Calculated properties

Ca1 O6 Sr1 Ti2(100) surface (space group I-42m), 5.5 Å film / r2SCAN / IP: 5.85 eV